Simulation summary

C15 ScNi2, applied [110]–[001] shear of +5.4%; DFT-PBEsol; D(E) averaged from about 0.2 eV below to about 0.2 eV above EF 0.712 states/eV per atom; strain-induced change in total energy 10.29 meV per atom; shearing stress (τ) 4.600 GPa
Cd3SbAs in Cmme, no. 67; DFT-r2SCAN; D(E) averaged from about 0.2 eV below to about 0.2 eV above EF 0.226 states/eV per atom
Ag4CuInSn2 in Pm, no. 6; DFT-PBE; D(E) averaged from about 0.2 eV below to about 0.2 eV above EF 0.316 states/eV per atom
MoSiC2 in P63mc, no. 186, +2% biaxial strain parallel to (0001); DFT-r2SCAN (remark: doubtful); D(E) averaged from about 0.2 eV below to about 0.2 eV above EF 0.307 states/eV per atom
MoCo2 in Fd-3m, no. 227; DFT-r2SCAN; D(E) averaged from about 0.2 eV below to about 0.2 eV above EF 0.973 states/eV per atom; near-EF spin polarization -25.34 %; highest spin moment of any atom 1.832 μB
In3Al2NSb4 in R3m, no. 160; DFT-PBE; D(E) averaged from about 0.2 eV below to about 0.2 eV above EF 0.173 states/eV per atom
Cu3Pd5 in I4/mmm, no. 139; DFT-PBEsol; D(E) averaged from about 0.2 eV below to about 0.2 eV above EF 0.834 states/eV per atom
WMo5 in P4/mmm, -2.4% uniaxial strain along [001], other dimensions held; DFT-r2SCAN; D(E) averaged from about 0.2 eV below to about 0.2 eV above EF 0.491 states/eV per atom
TaTiRu2 in P4/mmm, no. 123, (100)-plane biaxial strain: +3%, cell clamped out of plane; DFT-PBEsol; D(E) averaged from about 0.2 eV below to about 0.2 eV above EF 0.871 states/eV per atom; strain-induced change in total energy 42.35 meV per atom; average in-plane stress (tensile positive) 14.69 GPa
TaW3Ag in Cm, no. 8; SCAN; D(E) averaged from about 0.2 eV below to about 0.2 eV above EF 0.613 states/eV per atom
rocksalt ScN in Fm-3m, no. 225, uniaxial [001] strain of +1.5%, laterally clamped; DFT-PBEsol; D(E) averaged from about 0.2 eV below to about 0.2 eV above EF 0.029 states/eV per atom; strain-induced change in total energy 2.977 meV per atom; applied uniaxial stress (σ > 0 for tension) 5.833 GPa
Ag in Fm-3m; WC; D(E) averaged from about 0.2 eV below to about 0.2 eV above EF 0.263 states/eV per atom; Fermi velocity averaged over the Fermi surface 14.20 10⁵ m/s
HfZrAs3Se in P4mm, no. 99, +2% biaxial strain parallel to (110); DFT-r2SCAN; D(E) averaged from about 0.2 eV below to about 0.2 eV above EF 0.173 states/eV per atom
TiS2 in P-3m1, no. 164, -1.2% uniaxial deformation along [1-100]; DFT (LDA); D(E) averaged from about 0.2 eV below to about 0.2 eV above EF 0.215 states/eV per atom; Fermi velocity averaged over the Fermi surface 4.086 10⁵ m/s; strain-induced change in total energy 1.271 meV per atom; applied uniaxial stress (σ > 0 for tension) -1.909 GPa
W6NiZn in Pm-3, no. 200; DFT-PBEsol; D(E) averaged from about 0.2 eV below to about 0.2 eV above EF 0.740 states/eV per atom
2H-TaSe2; r2SCAN+rVV10; D(E) averaged from about 0.2 eV below to about 0.2 eV above EF 0.764 states/eV per atom
rocksalt HfN; optB88-vdW; D(E) averaged from about 0.2 eV below to about 0.2 eV above EF 0.310 states/eV per atom; Fermi velocity averaged over the Fermi surface 10.77 10⁵ m/s; GH 154.1 GPa; Young's modulus (Voigt–Reuss–Hill average) 388.8 GPa; elastic stiffness coefficient c11 594.9 GPa; elastic stiffness coefficient c12 110.4 GPa; vs measured: shear modulus = 174 GPa (rock salt), Young's modulus = 420 GPa (ceramic, 298 K, stoichiometric, porosity unknown), C11 = 679 GPa (rock salt), C12 = 119 GPa (rock salt)
Fe2Co2N in P4/mmm; DFT-PBE; D(E) averaged from about 0.2 eV below to about 0.2 eV above EF 0.873 states/eV per atom; near-EF spin polarization -57.28 %; highest spin moment of any atom 2.226 μB
Ba2TiMoO6 in Fm-3m; DFT-PBE; D(E) averaged from about 0.2 eV below to about 0.2 eV above EF 0.355 states/eV per atom
AuIn4 in I4/mmm, no. 139, cell parameters taken from CuIn4; PW91; D(E) averaged from about 0.2 eV below to about 0.2 eV above EF 0.398 states/eV per atom
NbWS2Te2, ultrathin sheet; DFT-r2SCAN; D(E) averaged from about 0.2 eV below to about 0.2 eV above EF 0.564 states/eV per atom
MgSnS2 in P4/mmm, no. 123; DFT-PBEsol; D(E) averaged from about 0.2 eV below to about 0.2 eV above EF 0.059 states/eV per atom; GH 37.27 GPa; Young's modulus (Voigt–Reuss–Hill average) 93.74 GPa; elastic stiffness coefficient c11 111.1 GPa; elastic stiffness coefficient c12 64.26 GPa; elastic stiffness coefficient c13 19.24 GPa
SbO2 in I41/amd; DFT-PBEsol; D(E) averaged from about 0.2 eV below to about 0.2 eV above EF 0.230 states/eV per atom
Ag2ZnPbS4 in I-42m, no. 121, -1.2% biaxial strain parallel to (100); DFT-PBEsol (remark: doubtful); D(E) averaged from about 0.2 eV below to about 0.2 eV above EF 0.276 states/eV per atom